Ga₄MgY₅ in No. 123 / r2SCAN meta-GGA / Y 4d PDOS per atom integrated over occupied states 2.2 / mean energy of the filled yttrium 4d states measured from the Fermi level -1.96 eV / Ga 4s PDOS per atom integrated over occupied states 1.2 / mean energy of the filled gallium 4s states measured from the Fermi level -6.48 eV / Ga 4p PDOS per atom integrated over occupied states 2.2 / mean energy of the filled gallium 4p states measured from the Fermi level -2.10 eV